{"formula": "initially clean α-Al₂O₃(11̄02) surface after adsorption of 4.1 HBr molecules per nm²", "case": "1.22 nm² surface cell", "xc": "r2SCAN+rVV10", "number of broken back bonds in the cell": 0}
{"formula": "P atom inserted into amorphous TaC", "case": "relaxation started from the biggest holes in the network, averaged over sites", "xc": "r2SCAN", "remark": "a learned potential made the glass", "Bader charge of P (at the easiest hop's saddle) [e]": -0.32, "Bader volume of P (at the easiest hop's saddle) [Å³]": 16.6, "magnetic moment of P (at the easiest hop's saddle) [μB]": 0, "distance from P to its nearest atom (at the easiest hop's saddle) [Å]": 2.01}
{"formula": "clean InAs(001)(2×4)-β2", "case": "reaction In(CH3)3(g) → In(CH3)2* + CH3* (dissociative adsorption) at the two atoms of one dimer (bare As and bare As), top-dimer site, 2.96 nm² simulation cell", "xc": "transition-state theory on r2SCAN+rVV10", "remark": "this method missed its lab check on barriers; a barrierless path may exist", "log10 of the rate of crossing the barrier in s⁻¹ (from the gas at 1 Torr, per free site, 400 °C)": -2.2, "log10 of the rate of crossing the barrier in s⁻¹ (from the gas at 1 Torr, per free site, 550 °C)": -1.7, "log10 of the rate of crossing the barrier in s⁻¹ (from the gas at 1 Torr, per free site, 700 °C)": -1.2, "log10 of the rate constant of crossing the barrier in s⁻¹ (from the adsorbed state, 400 °C)": 4.4, "log10 of the rate constant of crossing the barrier in s⁻¹ (from the adsorbed state, 550 °C)": 5.9, "log10 of the rate constant of crossing the barrier in s⁻¹ (from the adsorbed state, 700 °C)": 6.9}
{"formula": "amorphous indium gallium zinc oxide with an atomic ratio of In:Ga:Zn = 1:2:1", "case": "Zn atom (bonded to 4 O; to 6 O without the defect; 2.67 Å from the defect) at an O vacancy holding two H (charge +2; as one H on metal and a hydroxyl; the missing O was bonded to 2 Ga and 1 Zn; nearest metals Ga at 1.6 Å, Zn at 2.7 Å, Ga at 2.8 Å, Ga at 2.8 Å and Ga at 3.1 Å)", "xc": "HSE06 on r2SCAN geometries", "remark": "such values missed their lab check; a learned potential made the glass", "quadrupole coupling C_Q of ⁶⁷Zn [MHz]": -15.3}
{"formula": "α-cristobalite SiO2(101) with 4.9 single silanols per nm²", "case": "etch step (*NH)2(*O)SiF + HF(g) + NH3(g) → (*NH)2SiF2 + *OH + NH3(g) (HF breaking the Si-O back bond, with NH3 as the proton's relay; NH in place of two of the site's O neighbours), 1.63 nm² cell", "xc": "r2SCAN+rVV10", "length of the new Si-F bond in the product [Å]": 1.61, "length of the new O-H bond in the product [Å]": 0.97}
{"formula": "4H-SiC", "sg": "P63mc", "case": "Sc on Si's site next to a vacancy of Si, on the hexagonal site of Si and the quasi-cubic site of Si, net spin 2 μB at charge -1 and 3 μB at charge -2, in a metastable form at charge -1", "xc": "DD-r2SCAN", "remark": "the same atoms are lower as another defect; may be a broken-symmetry spin state; the spin is unsure; the pair isn't bound at some charges; such values missed their lab check", "emission width at 0 K (electron capture at charge -1) [eV]": 0.33, "emission width at 0 K (hole capture at charge -2) [eV]": 0.33}
{"formula": "amorphous indium gallium zinc oxide with an atomic ratio of In:Ga:Zn = 2:3:1", "case": "O atom (bonded to 2 Ga; to 1 In and 2 Ga without the defect; 1.41 Å from the defect) at interstitial H (charge -1; as a hydroxyl; nearest metals Ga at 2.4 Å, Ga at 2.5 Å, In at 2.6 Å, Ga at 2.8 Å and In at 3.2 Å)", "xc": "HSE06 on r2SCAN geometries", "remark": "such values missed their lab check; a learned potential made the glass; the structure isn't a minimum in HSE06; metals trap two of the electrons, and in HSE06 such forms are almost never as stable as charge +1", "quadrupole coupling C_Q of ¹⁷O [MHz]": -4.30}
{"formula": "GaN(10-10), with one NH2 on each top Ga and one H on each top N", "case": "band of the Hf-Cl stretch of Cl bonded to Hf (one mode per cell) at the reacting site after the step N-H* + HfCl4 → N-HfCl3* + HCl, 1.0 nm² cell", "xc": "PBEsol", "remark": "not checked against measurements; the product may have lower forms", "infrared intensity (per cell, field normal to the surface) [km/mol]": 32}
{"formula": "amorphous indium gallium zinc oxide with an atomic ratio of In:Ga:Zn = 3:2:1", "case": "O atom (bonded to 3 In and 2 Zn; 3.69 Å from the defect) at interstitial H (charge -1; as a hydroxyl; nearest metals Ga at 2.3 Å, Zn at 2.6 Å, In at 2.7 Å, Ga at 2.7 Å and Ga at 3.0 Å)", "xc": "HSE06 on r2SCAN geometries", "remark": "such values missed their lab check; a learned potential made the glass; it may ionize in a larger cell; metals trap two of the electrons, and in HSE06 such forms are almost never as stable as charge +1; the sign means little, as η is near 1", "quadrupole coupling C_Q of ¹⁷O [MHz]": 1.22}
{"formula": "V_Ga-H complex near the interface of Al₂SiO₅ on GaN(0001)", "case": "3.5 Å into the GaN from its (0001) gallium-face interface with Al₂SiO₅ (interface 1)", "xc": "r2SCAN", "remark": "one site in one model; the defect moves or rebonds away from this site; includes a wider rearrangement of the stack; not checked against measurements", "binding energy (positive if bound) relative to interstitial H 5.1 Å into the GaN (Fermi level at mid-gap of GaN) [eV]": 3.25}
{"formula": "F-terminated amorphous HfO₂ (6.7 F nm⁻²)", "case": "surface O atom (bonded to 4 Hf; 3.6 Å below the adsorbate-free surface's top heavy atom) beside intact adsorbed HfCl4, adsorbed at an areal density of 0.84/nm²", "xc": "r2SCAN on r2SCAN+rVV10 geometries", "remark": "one small patch, and a learned potential made the glass; the surface is metastable, as it has a lower form; a bond of the surface opens", "Bader charge of O (ground state) [e]": -1.31, "Bader charge of O (with the core hole, counting its charge) [e]": -0.80}
{"formula": "gaseous ZnEt(iPr)", "case": "name: ethyl(isopropyl)zinc", "xc": "binary-encounter-Bethe (BEB) theory on G0W0 levels//ωB97X-D3(BJ)", "remark": "this method missed its lab check", "peak total electron-impact ionization cross section [Å²]": 18.4}
{"formula": "rutile TiO2", "sg": "P42/mnm", "case": "Au on Ti's site, net spin 0 μB at charge +1 and 1 μB at charge 0", "xc": "r2SCAN + one-dimensional multiphonon theory with HSE06 coupling", "remark": "one charge is never the lowest (negative U); depends on the cell's size; the host also self-traps holes; a lower state was found; other routes probably dominate; depends on where the coupling is taken; such values missed their lab check badly, and real capture can be far faster", "direct multiphonon capture cross-section at 300 K (hole capture at charge 0) [cm²]": 2.8e-22}
{"formula": "gas-phase dissociative ionization e⁻ + GaH(NMe2)2 → Ga(NMe2)2⁺ + H + 2 e⁻", "xc": "CCSD(T)//ωB97X-D3(BJ)", "remark": "not checked against measurements", "thermochemical threshold energy at 0 K [eV]": 9.71}
{"formula": "O vacancy with added H near the amorphous SiO₂/amorphous InGaZnO₄ interface", "case": "a-SiO₂ side of interface 2, d = 5.6 Å", "xc": "HSE06", "remark": "one site in one model; the passivant doesn't stay bonded at the defect; not checked against measurements", "passivation reaction energy (negative if exothermic) exchanging atoms with H2 molecules (Fermi level at mid-gap of amorphous InGaZnO4) [eV]": -0.20}
{"formula": "clean Ti(0001) surface", "case": "C atom (in C5HF4O2; bonded to 2 C and O) of reacted hexafluoroacetylacetone (enol) (split into C5HF4O2 (on Ti), 2 × F (on Ti) and H (on Ti)), adsorbed at an areal density of 0.84/nm²", "xc": "RPBE ΔSCF on r2SCAN+rVV10 geometries", "remark": "not checked against measurements; other products may be lower", "core-level C 1s binding-energy shift (relative to C bonded to O and 2 C in gaseous Hhfac, 1.31, 1.36 and 1.52 Å from its heavy neighbours, after adding the adsorbate-free surface's work function) [eV]": -3.30}